{"formula": "trigonal ordered Ga0.5Al0.5As", "sg": "P3m1", "case": "+4.5% (0001) biaxial strain", "xc": "GFN1-xTB (tight binding)", "E(ε) − E(0) [meV/atom]": 32.90, "average in-plane stress (σxx + σyy)/2 (tensile > 0) [GPa]": 4.695}
{"formula": "rhombohedral Y2Ni2BiSb (yttrium nickel bismuth antimonide)", "sg": "R3m", "case": "+3% (0001) biaxial strain", "xc": "DFT-PBEsol", "remark": "doubtful: the gap is so narrow that the bands may be crossed or inverted", "calculated Eg [eV]": 0.0}